Relaxed structures from a DFT study of CH2C(O)CHCC adsorbed on Rh(100)

They can include metastable forms and reference structures, such as a clean host or a free molecule. Learned potentials proposed many of the starting structures, and made any amorphous part.

A slab (C5H3ORh80), relaxed in rev-vdW-DF2 with the first 48 atoms held:
89
Lattice="10.7803 0 0 0 10.7803 0 0 0 22.5" pbc="T T F"
Rh 0 0 6
Rh 2.695 0 6
Rh 5.39 0 6
Rh 8.085 0 6
Rh 0 2.695 6
Rh 2.695 2.695 6
Rh 5.39 2.695 6
Rh 8.085 2.695 6
Rh 0 5.39 6
Rh 2.695 5.39 6
Rh 5.39 5.39 6
Rh 8.085 5.39 6
Rh 0 8.085 6
Rh 2.695 8.085 6
Rh 5.39 8.085 6
Rh 8.085 8.085 6
Rh 1.347 1.347 7.906
Rh 4.043 1.347 7.906
Rh 6.738 1.347 7.906
Rh 9.433 1.347 7.906
Rh 1.347 4.043 7.906
Rh 4.043 4.043 7.906
Rh 6.738 4.043 7.906
Rh 9.433 4.043 7.906
Rh 1.347 6.738 7.906
Rh 4.043 6.738 7.906
Rh 6.738 6.738 7.906
Rh 9.433 6.738 7.906
Rh 1.347 9.433 7.906
Rh 4.043 9.433 7.906
Rh 6.738 9.433 7.906
Rh 9.433 9.433 7.906
Rh 0 0 9.811
Rh 2.695 0 9.811
Rh 5.39 0 9.811
Rh 8.085 0 9.811
Rh 0 2.695 9.811
Rh 2.695 2.695 9.811
Rh 5.39 2.695 9.811
Rh 8.085 2.695 9.811
Rh 0 5.39 9.811
Rh 2.695 5.39 9.811
Rh 5.39 5.39 9.811
Rh 8.085 5.39 9.811
Rh 0 8.085 9.811
Rh 2.695 8.085 9.811
Rh 5.39 8.085 9.811
Rh 8.085 8.085 9.811
Rh 6.724 1.335 11.741
Rh 1.356 1.354 11.714
Rh 9.45 1.357 11.715
Rh 1.341 4.043 11.722
Rh 4.038 4.038 11.716
Rh 6.735 4.041 11.725
Rh 9.436 4.047 11.731
Rh 1.346 6.734 11.717
Rh 4.042 6.742 11.73
Rh 6.731 6.746 11.739
Rh 9.431 6.737 11.736
Rh 1.351 9.43 11.731
Rh 6.716 9.431 11.74
Rh 9.424 9.433 11.717
Rh 4.051 1.331 11.75
Rh 4.044 9.431 11.754
Rh 2.689 2.701 13.549
Rh 8.084 2.701 13.541
Rh 2.685 5.382 13.546
Rh 5.378 5.369 13.543
Rh 8.08 5.363 13.544
Rh 2.668 8.067 13.544
Rh 2.675 0.016 13.551
Rh 5.389 0.028 13.644
Rh 8.089 0.076 13.614
Rh 0.008 2.7 13.551
Rh 5.384 2.712 13.551
Rh 0.006 5.391 13.555
Rh 0.025 0.02 13.651
Rh 5.341 8.026 13.691
Rh 8.04 7.991 13.659
Rh 0.001 8.08 13.658
C 9.742 9.462 14.648
C 8.432 9.518 15.09
C 6.019 9.036 15.643
O 5.682 10.312 15.581
C 7.456 8.658 15.659
C 5.02 8.024 15.818
H 4.018 8.361 16.097
H 5.325 7.056 16.225
H 7.755 7.87 16.361

A slab (C5H3ORh80), relaxed in rev-vdW-DF2 with the first 48 atoms held:
89
Lattice="10.7803 0 0 0 10.7803 0 0 0 22.5" pbc="T T F"
Rh 0 0 6
Rh 2.695 0 6
Rh 5.39 0 6
Rh 8.085 0 6
Rh 0 2.695 6
Rh 2.695 2.695 6
Rh 5.39 2.695 6
Rh 8.085 2.695 6
Rh 0 5.39 6
Rh 2.695 5.39 6
Rh 5.39 5.39 6
Rh 8.085 5.39 6
Rh 0 8.085 6
Rh 2.695 8.085 6
Rh 5.39 8.085 6
Rh 8.085 8.085 6
Rh 1.347 1.347 7.906
Rh 4.043 1.347 7.906
Rh 6.738 1.347 7.906
Rh 9.433 1.347 7.906
Rh 1.347 4.043 7.906
Rh 4.043 4.043 7.906
Rh 6.738 4.043 7.906
Rh 9.433 4.043 7.906
Rh 1.347 6.738 7.906
Rh 4.043 6.738 7.906
Rh 6.738 6.738 7.906
Rh 9.433 6.738 7.906
Rh 1.347 9.433 7.906
Rh 4.043 9.433 7.906
Rh 6.738 9.433 7.906
Rh 9.433 9.433 7.906
Rh 0 0 9.811
Rh 2.695 0 9.811
Rh 5.39 0 9.811
Rh 8.085 0 9.811
Rh 0 2.695 9.811
Rh 2.695 2.695 9.811
Rh 5.39 2.695 9.811
Rh 8.085 2.695 9.811
Rh 0 5.39 9.811
Rh 2.695 5.39 9.811
Rh 5.39 5.39 9.811
Rh 8.085 5.39 9.811
Rh 0 8.085 9.811
Rh 2.695 8.085 9.811
Rh 5.39 8.085 9.811
Rh 8.085 8.085 9.811
Rh 1.349 1.339 11.732
Rh 4.052 1.345 11.732
Rh 9.432 1.359 11.748
Rh 1.331 4.04 11.748
Rh 4.035 4.041 11.724
Rh 6.735 4.042 11.733
Rh 1.337 6.722 11.735
Rh 4.037 6.74 11.711
Rh 6.739 6.733 11.714
Rh 9.435 6.737 11.723
Rh 1.361 9.419 11.702
Rh 4.046 9.438 11.72
Rh 6.727 9.437 11.701
Rh 9.435 9.427 11.717
Rh 6.764 1.363 11.77
Rh 9.424 4.05 11.751
Rh 2.721 2.693 13.543
Rh 5.376 2.706 13.55
Rh 5.364 5.406 13.537
Rh 0.016 8.087 13.535
Rh 2.701 8.085 13.544
Rh 5.384 8.089 13.544
Rh 8.065 8.094 13.527
Rh 2.706 10.764 13.549
Rh 2.701 5.396 13.551
Rh 8.032 5.515 13.581
Rh 0.054 10.713 13.65
Rh 5.387 10.77 13.555
Rh 0.103 2.71 13.66
Rh 0.015 5.435 13.693
Rh 8.05 10.718 13.666
Rh 8.013 2.704 13.801
C 9.452 0.685 14.763
C 9.449 2.027 15.069
O 8.392 4.388 15.251
C 9.701 4.368 15.575
C 10.251 3.028 15.694
C 10.426 5.57 15.814
H 9.844 6.467 16.041
H 0.602 5.478 16.338
H 0.262 2.802 16.414

A slab (C5H3ORh80), relaxed in rev-vdW-DF2 with the first 48 atoms held:
89
Lattice="10.7803 0 0 0 10.7803 0 0 0 22.5" pbc="T T F"
Rh 0 0 6
Rh 2.695 0 6
Rh 5.39 0 6
Rh 8.085 0 6
Rh 0 2.695 6
Rh 2.695 2.695 6
Rh 5.39 2.695 6
Rh 8.085 2.695 6
Rh 0 5.39 6
Rh 2.695 5.39 6
Rh 5.39 5.39 6
Rh 8.085 5.39 6
Rh 0 8.085 6
Rh 2.695 8.085 6
Rh 5.39 8.085 6
Rh 8.085 8.085 6
Rh 1.347 1.347 7.906
Rh 4.043 1.347 7.906
Rh 6.738 1.347 7.906
Rh 9.433 1.347 7.906
Rh 1.347 4.043 7.906
Rh 4.043 4.043 7.906
Rh 6.738 4.043 7.906
Rh 9.433 4.043 7.906
Rh 1.347 6.738 7.906
Rh 4.043 6.738 7.906
Rh 6.738 6.738 7.906
Rh 9.433 6.738 7.906
Rh 1.347 9.433 7.906
Rh 4.043 9.433 7.906
Rh 6.738 9.433 7.906
Rh 9.433 9.433 7.906
Rh 0 0 9.811
Rh 2.695 0 9.811
Rh 5.39 0 9.811
Rh 8.085 0 9.811
Rh 0 2.695 9.811
Rh 2.695 2.695 9.811
Rh 5.39 2.695 9.811
Rh 8.085 2.695 9.811
Rh 0 5.39 9.811
Rh 2.695 5.39 9.811
Rh 5.39 5.39 9.811
Rh 8.085 5.39 9.811
Rh 0 8.085 9.811
Rh 2.695 8.085 9.811
Rh 5.39 8.085 9.811
Rh 8.085 8.085 9.811
Rh 1.354 1.344 11.722
Rh 6.742 1.348 11.736
Rh 9.446 1.366 11.701
Rh 1.342 4.034 11.715
Rh 4.046 4.02 11.735
Rh 1.343 6.73 11.712
Rh 4.039 6.72 11.723
Rh 6.736 6.726 11.739
Rh 9.429 6.741 11.722
Rh 1.344 9.439 11.717
Rh 4.036 9.427 11.727
Rh 6.735 9.435 11.723
Rh 9.422 9.424 11.739
Rh 4.061 1.315 11.752
Rh 6.729 4.043 11.753
Rh 9.407 4.072 11.753
Rh 0.017 0.016 13.545
Rh 0.012 5.392 13.548
Rh 2.674 5.373 13.541
Rh 0.025 8.083 13.539
Rh 2.652 8.072 13.526
Rh 8.161 0.096 13.632
Rh 0.002 2.7 13.55
Rh 2.687 2.683 13.552
Rh 5.386 2.652 13.563
Rh 8.095 2.711 13.553
Rh 5.334 5.329 13.633
Rh 8.095 5.387 13.637
Rh 5.275 8.017 13.602
Rh 2.681 10.776 13.558
Rh 8.172 8.14 13.712
Rh 5.359 10.765 13.754
C 7.127 9.591 14.598
C 5.922 9.314 15.19
O 7.521 6.787 15.274
C 6.217 6.808 15.556
C 5.553 5.539 15.746
C 5.449 8.059 15.705
H 6.195 4.716 16.08
H 4.567 5.572 16.221
H 4.505 7.998 16.251

A slab (C5H3ORh80), relaxed in rev-vdW-DF2 with the first 48 atoms held:
89
Lattice="10.7803 0 0 0 10.7803 0 0 0 22.5" pbc="T T F"
Rh 0 0 6
Rh 2.695 0 6
Rh 5.39 0 6
Rh 8.085 0 6
Rh 0 2.695 6
Rh 2.695 2.695 6
Rh 5.39 2.695 6
Rh 8.085 2.695 6
Rh 0 5.39 6
Rh 2.695 5.39 6
Rh 5.39 5.39 6
Rh 8.085 5.39 6
Rh 0 8.085 6
Rh 2.695 8.085 6
Rh 5.39 8.085 6
Rh 8.085 8.085 6
Rh 1.347 1.347 7.906
Rh 4.043 1.347 7.906
Rh 6.738 1.347 7.906
Rh 9.433 1.347 7.906
Rh 1.347 4.043 7.906
Rh 4.043 4.043 7.906
Rh 6.738 4.043 7.906
Rh 9.433 4.043 7.906
Rh 1.347 6.738 7.906
Rh 4.043 6.738 7.906
Rh 6.738 6.738 7.906
Rh 9.433 6.738 7.906
Rh 1.347 9.433 7.906
Rh 4.043 9.433 7.906
Rh 6.738 9.433 7.906
Rh 9.433 9.433 7.906
Rh 0 0 9.811
Rh 2.695 0 9.811
Rh 5.39 0 9.811
Rh 8.085 0 9.811
Rh 0 2.695 9.811
Rh 2.695 2.695 9.811
Rh 5.39 2.695 9.811
Rh 8.085 2.695 9.811
Rh 0 5.39 9.811
Rh 2.695 5.39 9.811
Rh 5.39 5.39 9.811
Rh 8.085 5.39 9.811
Rh 0 8.085 9.811
Rh 2.695 8.085 9.811
Rh 5.39 8.085 9.811
Rh 8.085 8.085 9.811
Rh 1.349 1.335 11.74
Rh 4.043 1.343 11.73
Rh 6.755 1.356 11.718
Rh 9.438 1.353 11.715
Rh 1.345 4.037 11.719
Rh 4.041 4.042 11.726
Rh 6.74 4.046 11.731
Rh 9.426 4.041 11.722
Rh 1.345 6.737 11.733
Rh 6.734 6.739 11.735
Rh 9.43 6.734 11.717
Rh 4.029 6.752 11.749
Rh 4.02 9.433 11.743
Rh 6.729 9.434 11.715
Rh 9.437 9.431 11.73
Rh 1.354 9.421 11.764
Rh 10.77 0.015 13.549
Rh 2.691 2.693 13.549
Rh 5.39 2.704 13.542
Rh 10.775 2.698 13.549
Rh 2.683 5.354 13.546
Rh 5.386 5.367 13.545
Rh 10.769 5.38 13.548
Rh 10.741 8.065 13.547
Rh 2.697 0.022 13.626
Rh 8.11 0.019 13.649
Rh 5.386 0.083 13.615
Rh 8.094 2.7 13.553
Rh 8.091 5.39 13.554
Rh 2.64 8.036 13.666
Rh 5.35 7.997 13.671
Rh 8.08 8.079 13.655
C 7.041 9.463 14.643
C 5.736 9.538 15.098
O 2.454 8.077 15.74
C 4.756 8.678 15.659
C 3.317 9.055 15.656
C 2.87 10.441 15.705
H 3.586 0.38 16.117
H 1.851 10.543 16.099
H 5.03 7.884 16.364
